Calculated properties

MnNiRuSn (F-43m) by DFT (r2SCAN) → ħω_p (intraband, unscreened) 4.68 eV, lowest plasmon energy 14.28 eV, solar-weighted absorptance of an optically thick sample 49 %, luminous transmittance T_lum for a 10 nm thin film 27 %, average interband dielectric loss factor ε″ over the 800–2500 nm band 16
Zr4FeAl (P4/mcc) by DFT (r2SCAN) → bulk modulus B 105 GPa
Ac2ZrN2S2 (I4/mmm) by DFT (r2SCAN) → energy offset between the first and second valence bands 0.00 eV
CaFeOSe (Pnma, #62) by DFT (r2SCAN) → antiferromagnetic ordering temperature 231 K, T_MFA 575 K, Curie–Weiss temperature -466 K, total magnon bandwidth W_mag 82 meV, max. magnon speed 30 km/s, slowest magnon speed 8.9 km/s
ordered Mg₀.₁₂₅Cd₀.₈₇₅O (P3m1, #156) by DFT (r2SCAN) → energy offset between the first and second valence bands 0.00 eV
Mn₂Ge (P-62m, #189) by DFT (r2SCAN) → interband ε2 at 0.5 eV 34, interband ε2 at 0.75 eV 28, interband ε2 at 1 eV 34, interband ε2 at 1.25 eV 36, interband ε2 at 1.5 eV 26, interband ε2 at 2 eV 22
Co₆OF₁₁ (Amm2, #38) by r²SCAN+U → calculated band gap Eg 1.04 eV
Ba2In2Bi2Sb (C2/m) by r²SCAN+rVV10 → Bader volume averaged over Ba sites 30.0 Å³, Bader volume averaged over In sites 28.9 Å³, Bader volume averaged over Bi sites 43.0 Å³, Bader volume averaged over Sb sites 42.0 Å³
TaRhGe (P-6m2) by DFT (r2SCAN) → cell volume per atom 15.2 Å^3/atom
Y3Rh2Ir (P-3m1) by DFT (r2SCAN) → elastic shear modulus 37.1 GPa, elastic modulus 101 GPa, transverse contraction ratio 0.36, ρ_calc 9.24 g/cm3, bulk modulus (K) 124 GPa, universal anisotropic index 0.21
Pd₅CdAl₄ (P4/mmm, #123) by DFT (r2SCAN) → calculated band gap Eg 0.00 eV
η-Ti₄Ni₂N by DFT (r2SCAN) → Bader volume averaged over Ti sites 10.3 Å³, Bader volume averaged over Ni sites 18.3 Å³, Bader volume averaged over N sites 11.2 Å³
Na₃ErBi₂Se₆ (C2/m, #12) by r²SCAN+rVV10 → b-axis electron effective mass 0.32 m0, me*[100] 0.32 m0, me* (⊥ ab) 10 m0
Mg₂ZnAl (Amm2, #38) by DFT (r2SCAN) → ħω_p (intraband, unscreened) 7.66 eV, unscreened plasma energy (minimum over polarisation directions) 6.66 eV, lowest plasmon energy 12.56 eV, −ε′/ε″ (633 nm) 0.91, solar-weighted absorptance of an optically thick sample 20 %, luminous transmittance T_lum for a 10 nm thin film 11 %
Mg₂PtSn₂ (P-1, #2) by DFT (r2SCAN) → elastic constant C45 -0.4 GPa, elastic constant C46 -0.1 GPa, elastic constant C56 2.0 GPa
TlGa₂NpBr₆ (P2₁/c, #14) by r²SCAN+U → modulus of the Np atomic spin moment with SO coupling 3.65 Bohr magnetons, total spin magnetization with SOC 3.88 μB per formula unit
Cs3La2AcSe6 (C2/m) by r²SCAN+rVV10 → principal EFG component Vzz at the La site 4.23 ×10²¹ V/m², electric field gradient asymmetry η at the lanthanum nucleus 0.02, magnitude of CQ(La) 21.1 MHz, frequency of the uppermost La NQR line 4.52 MHz, principal EFG component Vzz at the Ac site 13.1 ×10²¹ V/m², electric field gradient asymmetry η at the actinium nucleus 0.02
Na2SnGeCl6 (R3) by r²SCAN+rVV10 → energy offset between the first and second valence bands 0.64 eV
Li₂ZrGeS₄ (P2/m, #10) by r²SCAN + spin-orbit coupling → SOC-induced valence-band spin splitting 0.00 meV, valence-band spin-splitting strength αv 0.00 eV Å, conduction-band spin splitting Δc 0.00 meV, linear spin-splitting coefficient of the conduction band 0.00 eV Å
Ca₅Ga₄ (C2/m, #12) by DFT (r2SCAN) → real dielectric function ε1(633 nm) -4.9, imaginary relative permittivity (2nk) at 633 nm 16
V₂MoCo₉ (R3m, #160) by DFT (r2SCAN) → Bader volume averaged over V sites 9.1 Å³, Bader volume averaged over Mo sites 12.5 Å³, Bader volume averaged over Co sites 11.2 Å³
ScTaPt₆ (P4/mmm, #123) by DFT (r2SCAN) → ħω_p (intraband, unscreened) 2.10 eV, solar-weighted absorptance of an optically thick sample 43 %, luminous transmittance T_lum for a 10 nm thin film 11 %, spectral width of the hyperbolic regime 0.00 eV, average interband dielectric loss factor ε″ over the 800–2500 nm band 22
TlPbHgCl₅ (C2/c, #15) by r²SCAN+rVV10 → Hg 5d orbital occupancy per atom 10, barycentre of the filled part of the Hg 5d band referenced to the valence band edge Ev -5.66 eV, Cl 3p orbital occupancy per atom 5.5, barycentre of the filled part of the Cl 3p band referenced to the valence band edge Ev -1.85 eV
LuCrO₂ (P2/c, #13) by r²SCAN+U shifted to the HSE06 gap → refractive index along the b axis at 589 nm 2.15, nc(589 nm) 1.90, n(589 nm) for E ⊥ bc 2.29